{"formula": "GeCl4 on H-covered Ru(0001) (θ_H = 1 ML, fcc hollows)", "case": "coverage 0.99 × 10¹⁴ cm⁻², molecular state", "xc": "rev-vdW-DF2", "remark": "not checked against measurements", "adsorption energy (negative if bound) [eV]": -0.38}
{"formula": "NF3 on hydroxylated rutile SnO2 (110) with 4.7 on-top OH and 4.7 bridging OH groups per nm²", "case": "coverage 0.78 × 10¹⁴ cm⁻², molecular state", "xc": "r2SCAN+rVV10", "remark": "not checked against measurements; depends on the slab's thickness", "adsorption energy (negative if bound) [eV]": -0.27}